Within TPSS, MgTi2B6 [P6/mmm] is found to have a density of states within about 0.2 eV of the Fermi level of 0.202 states/eV per atom.
BaHgZn2 [R3m, No. 160] was studied in LDA, where its density of states within about 0.2 eV of the Fermi level equals 0.751 states/eV per atom and its mean Fermi velocity equals 4.344 10⁵ m/s.
CrPt7 [I4/mmm, No. 139] (uniaxial strain ε = -1.5% along [001]) was studied in r2SCAN, where its density of states within about 0.2 eV of the Fermi level equals 1.290 states/eV per atom, its spin polarisation near the Fermi level equals 36.38 %, its largest spin moment on one atom equals 3.112 μB and its uniaxial stress, positive in tension equals -2.804 GPa.
Within r2SCAN+SOC, Ta3Mo5 [P4/mmm, No. 123] is found to have a density of states within about 0.2 eV of the Fermi level of 0.475 states/eV per atom.
Within vdW-DF-cx, TaS2 [R-3m, No. 166] (external pressure of 6 GPa) is found to have a density of states within about 0.2 eV of the Fermi level of 0.455 states/eV per atom and a mean Fermi velocity of 5.746 10⁵ m/s.
ZrTiGe [P-62m, No. 189] (external pressure of 5 GPa) was studied in LDA, where its density of states within about 0.2 eV of the Fermi level equals 0.694 states/eV per atom.
Zr3CoPd2Ge3 [Amm2] was studied in r2SCAN, where its density of states within about 0.2 eV of the Fermi level equals 0.667 states/eV per atom.
Fe2Pt2PdNi2 [C2/m] (+0.5% uniaxial strain along [001]) was studied in PBEsol, where its density of states within about 0.2 eV of the Fermi level equals 0.912 states/eV per atom, its spin polarisation near the Fermi level equals -49.99 %, its largest spin moment on one atom equals 2.851 μB, its energy relative to the unstrained cell equals 0.171 meV/atom and its uniaxial stress, positive in tension equals 0.939 GPa.
MgLa4Ag2Zn [R-3m, No. 166] (uniaxial strain ε = +1% along [0001]) was studied in r2SCAN+D3(BJ)-ATM, where its density of states within about 0.2 eV of the Fermi level equals 1.029 states/eV per atom, its energy relative to the unstrained cell equals 0.586 meV/atom and its uniaxial stress, positive in tension equals 0.659 GPa.
TaNbIr6 [P-6m2] (+3% biaxial strain in the (0001) plane) was studied in LDA, where its density of states within about 0.2 eV of the Fermi level equals 0.424 states/eV per atom.
In2AlAs2Sb [P-3m1] (on the lattice of In2AlP2Sb) was studied in TASK, where its density of states within about 0.2 eV of the Fermi level equals 0.320 states/eV per atom.
Nb5Se4 [I4/m] (+1% biaxial strain in the (110) plane) was studied in HSE06, where its density of states within about 0.2 eV of the Fermi level equals 0.400 states/eV per atom.
Mg2La3In [Cmmm] was studied in PBEsol, where its density of states within about 0.2 eV of the Fermi level equals 1.052 states/eV per atom.
Within LDA, Fe4TiSi3 [P4/mmm, No. 123] (under biaxial strain of -1% in the (001) plane) is found to have a density of states within about 0.2 eV of the Fermi level of 0.259 states/eV per atom.
Ca2TaO3 [Immm, No. 71] (external pressure of 16 GPa) was studied in PBEsol, where its density of states within about 0.2 eV of the Fermi level equals 0.335 states/eV per atom.
Within WC, Al2GaP2As [I4mm] is found to have a density of states within about 0.2 eV of the Fermi level of 0.422 states/eV per atom.
PdTe2 [P-3m1] (-3% biaxial strain in the (10-10) plane) was studied in HSE06, where its density of states within about 0.2 eV of the Fermi level equals 0.364 states/eV per atom, its mean Fermi velocity equals 7.090 10⁵ m/s and its mean in-plane stress, positive in tension equals -3.140 GPa.
Within r2SCAN, Zr4PSe5 [C2/m, No. 12] ((001) plane strained biaxially by +2.4%, remaining dimensions unchanged) (remark: doubtful) is found to have a density of states within about 0.2 eV of the Fermi level of 0.365 states/eV per atom.
MnFe4Co4Ni [P4mm] (-1.5% uniaxial strain along [110]) was studied in PBEsol, where its density of states within about 0.2 eV of the Fermi level equals 1.513 states/eV per atom, its spin polarisation near the Fermi level equals 12.16 %, its largest spin moment on one atom equals 2.256 μB, its energy relative to the unstrained cell equals 4.615 meV/atom and its uniaxial stress, positive in tension equals -3.700 GPa.
CoPb [C2/m, No. 12] was studied in HSE12, where its density of states within about 0.2 eV of the Fermi level equals 0.347 states/eV per atom.
RhAlCu2 [Pmm2, No. 25] ((001) plane strained biaxially by -3%, remaining dimensions unchanged) was studied in LAK, where its density of states within about 0.2 eV of the Fermi level equals 0.359 states/eV per atom.
Within MS-PBEl, Mg2Co3Ga [R-3m] is found to have a density of states within about 0.2 eV of the Fermi level of 0.325 states/eV per atom, a spin polarisation near the Fermi level of -2.23 % and a largest spin moment on one atom of 1.506 μB.
Cd4AgAl3 [P4/mmm, No. 123] was studied in HSEsol+SOC, where its density of states within about 0.2 eV of the Fermi level equals 0.298 states/eV per atom.
Co2Cu3In5 [P3m1, No. 156] (external pressure of 16 GPa) was studied in MS-B86bl, where its density of states within about 0.2 eV of the Fermi level equals 0.473 states/eV per atom, its spin polarisation near the Fermi level equals -20.04 % and its largest spin moment on one atom equals 1.233 μB.